formula, space group, system, method, remark, result
HfO2/SiO2 on Si(001), -, O atom (bonded to 2 Si at 1.60 to 1.63 Å with an angle of 136°; 4.9 Å from the defect's centre; 1.7 Å into the amorphous SiO2 from the SiO2/HfO2 interface nearest the channel's upper face) at an O vacancy (charge 0; 0.1 Å into the amorphous HfO2 from the SiO2/HfO2 interface nearest the channel's upper face) in a stack, r2SCAN ΔSCF on HSE06 geometries, atoms' shifts narrowly missed their lab check; one small model of the interface; includes a wider rearrangement of the stack; atoms move off their sites, ΔE_B(O 1s) relative to the same atom in the defect-free system -0.04 eV
(0001)-oriented hexagonal La2O3 with a hydroxylated surface carrying 10.0 OH sites per nm², -, "O atom (bonded to C; accepting 3 H bonds from O) of intact adsorbed hexafluoroacetylacetone (enol), at a coverage of 0.83/nm²", PBEsol ΔSCF on r2SCAN+rVV10 geometries, "its lab check passed, but had no case like this; one of several forms of this termination; the surface is metastable, as it has a lower form; the substrate's O line converged slowly; a bond of the surface opens; a little less sure, as it converged slowly", O 1s chemical shift referenced to the substrate's own O 1s line 2.44 eV
clean m-HfO2(001), -, "O atom (in C4H10AlO; bonded to C and Al, and to Hf of the surface) of reacted AlMe2(OiPr) (split into C4H10AlO (on Hf and O) and CH3 (on Hf)), at a coverage of 0.95/nm²", PBEsol ΔSCF on r2SCAN+rVV10 geometries, "not checked against measurements; the surface is metastable, as it has a lower form; other products may be lower", O 1s core-level shift with respect to O bound to C and Al in gaseous dimethylaluminum isopropoxide 0.59 eV
monoclinic zirconium(IV) oxide, P2_1/c, "La–Ta complex (La_Zr–Ta_Zr), charge 0, atom: O with 1 Ta at 1.96 Å and 2 Zr at 2.16 to 2.21 Å, 2.0 Å from the defect", PBEsol ΔSCF on r2SCAN geometries, such values missed their lab check, ΔE_B(O 1s) relative to the same site in the perfect lattice 0.37 eV; O 1s core-level shift with respect to the site-averaged pristine bulk value 0.15 eV
amorphous InGaZnO4 (cooled at 3 K/ps), -, "O atom (neighbours Ga at 1.83 Å (which has 4 O), Zn at 2.11 Å (5 O), In at 2.24 Å (6 O), In at 2.33 Å (6 O)), defect-free, quenched sample 6", HSE06 ΔSCF on r2SCAN geometries, not checked against measurements; a learned potential made the glass, O 1s XPS binding energy shift vs. the mean over O atoms in the defect-free film -0.05 eV
amorphous GaZnO_x (Ga/Zn = 2/1), -, "O atom (of a hydroxyl; neighbours Ga at 1.89 Å (which has 4 O), Zn at 2.07 Å (4 O); H at 0.968 Å; 0.97 Å from the defect) at interstitial H (charge -1; as a hydroxyl; nearest metals Ga at 2.4 Å, Zn at 2.6 Å, Zn at 2.7 Å, Zn at 3.1 Å and Ga at 3.2 Å)", HSE06 ΔSCF on r2SCAN geometries, "a learned potential made the glass; metals trap two of the electrons; without the cell's charged background, about 0.2 eV higher per unit of positive charge", O 1s XPS binding energy shift vs. the mean over O atoms in the defect-free film 1.34 eV
amorphous In-Ga-Zn-O (In:Ga:Zn = 10:1:1), -, "O atom (of a hydroxyl; neighbours In at 2.01 Å (which has 5 O), In at 2.16 Å (6 O), In at 2.49 Å (5 O); H at 1.043 Å; 1.04 Å from the defect) at interstitial H (charge +1; as a hydroxyl; nearest metals In at 2.5 Å, In at 2.6 Å, In at 2.6 Å, In at 2.7 Å and In at 3.2 Å)", r2SCAN ΔSCF, "a learned potential made the glass; without the cell's charged background, about 0.2 eV higher per unit of positive charge", O 1s XPS binding energy shift vs. the mean over O atoms in the defect-free film 1.29 eV
amorphous InZnO_x (In/Zn = 1/2), -, "O atom (neighbours Zn at 1.87 Å (which has 3 O), Zn at 1.99 Å (4 O), Zn at 2.00 Å (4 O), Zn at 2.03 Å (4 O); 2.8 Å from the defect) at an O vacancy (charge +2; the missing O was bonded to 1 In and 3 Zn; nearest metals Zn at 1.6 Å, Zn at 2.2 Å, Zn at 2.2 Å, In at 3.2 Å and In at 3.3 Å)", r2SCAN ΔSCF, "not checked against measurements; a learned potential made the glass; includes a lasting rearrangement of the glass; without the cell's charged background, about 0.2 eV higher per unit of positive charge", O 1s XPS binding energy shift vs. the mean over O atoms in the defect-free film 1.01 eV